We ran GGA-PBEsol on AgInSn (C2/m) (+1% uniaxial strain along [001]) and found that its volume is 24.1 Å³/atom.